DFT results

Cu1 Hf1 In1 Se3 (space group Cmcm, No. 63), Zn on the In site, 1 in 6; SevenNet-l3i5 (machine-learned potential); substitution energy E_sub: 0.95 eV
BaSrZnWO6 (space group F-43m), neutral Ba vacancy, 40-atom cell, from the pure elements; LDA (remark: doubtful: it includes the strain energy of another functional's geometry); formation energy: 9.80 eV